DFT-r2SCAN gives orthorhombic Ca23Ge4TeO32 (Amm2, orthorhombic) a density of 3.66 g/cc, an E_compound − E_competing phases of 122 meV per atom and a cohesive energy of 5.44 eV atom⁻¹.
r2SCAN+rVV10 predicts that Hg3CdTe4 (P-43m) has a K0 of 43 GPa.